First-principles data

formula	case	method	remark	energy change on ligand uptake [eV]
β-ZrF4(100) with one added ZrF4 unit	reaction ZrI2* + F* + HI(g) → ZrI3* + HF(g) at the added Zr atom (originally bonded to 6 F), 1.54 nm² cell	HSE06-D3(BJ)//r2SCAN+rVV10	not checked against measurements	0.22